According to transition-state theory on optB88-vdW//r²SCAN+rVV10, RuO4 adsorbed on a full inhibitor layer of butanoic acid (bound by nPrCOOH → C4H7O2* + ½ H2; 5.6 per nm²), less one molecule per cell, on TiN(100) (clean surface) (surface cell area 1.78 nm², p = 10 Pa) (remark: not checked against measurements; with estimated vibrations) has a log10(equilibrium coverage) of the molecularly adsorbed species at 250 °C, as a fraction of sites and with reactions neglected of 0.0.

At the transition-state theory on optB88-vdW//r²SCAN+rVV10 level, (cyclopentadienyl)tris(dimethylamido)hafnium adsorbed on a full inhibitor layer of (dimethylamino)dimethyl(octyl)silane (bound by SiMe2(nOct)(NMe2) → SiC11H26N* + CH3*; 1.3 per nm²) on clean (110) surface of tungsten (surface cell area 1.48 nm², p = 10 Pa) (remark: not checked against measurements; with estimated vibrations) shows a log10(equilibrium coverage) of the molecularly adsorbed species at 250 °C, as a fraction of sites and with reactions neglected of -4.5.

According to transition-state theory on rev-vdW-DF2//r²SCAN+rVV10, methoxo(methyl)bis(methylcyclopentadienyl)hafnium adsorbed on a-SiO2 (F coverage: 4.1 nm⁻²) (surface cell area 1.45 nm², p = 10 Pa) (remark: not checked against measurements; one patch of a glass that a learned potential made; the adsorbed molecule has a nearly broken bond; the slab has a lower form) has a log10(equilibrium coverage) of the molecularly adsorbed species at 250 °C, as a fraction of sites and with reactions neglected of -12.1.

According to transition-state theory on r²SCAN+rVV10, HfCl4 adsorbed on a full inhibitor layer of aniline (bound by aniline → C6H6N* + H*; 1.7 per nm²), less one molecule per cell, on bare amorphous HfO2 (1.19 nm² cell, gas at 10 Pa) (remark: not checked against measurements; one patch of a glass that a learned potential made; the reference layer relaxed to a lower form; with estimated vibrations) has a log10(equilibrium coverage) of the molecularly adsorbed species at 250 °C, as a fraction of sites and with reactions neglected of 0.0.

At the transition-state theory on rev-vdW-DF2//r²SCAN+rVV10 level, H2O adsorbed on a full inhibitor layer of benzenethiol (bound by PhSH → C6H5S* + ½ H2; 5.4 per nm²) on clean (111) surface of copper (surface cell area 1.48 nm², p = 10 Pa) (remark: r2SCAN+rVV10 missed its lab check on layers' densities and losses; includes a rearrangement of the surface) shows a log10(equilibrium coverage) of the molecularly adsorbed species at 250 °C, as a fraction of sites and with reactions neglected of -13.9.